DFT results

Cd1 Mg2 Te3 (#9), (0 1 0)-oriented surface, 13.7 Å thick layer
functional: r²SCAN+D3(BJ)-ATM
ionization potential (IP): 5.99 eV